{"compound": "GaNiPd₂", "space_group": "No. 123", "method": "r2SCAN+SOC", "density of states within about 0.2 eV of the Fermi level [states/eV per atom]": 0.633, "largest spin moment on one atom [μB]": 0.629, "largest orbital moment on one atom, in size [μB]": 0.049}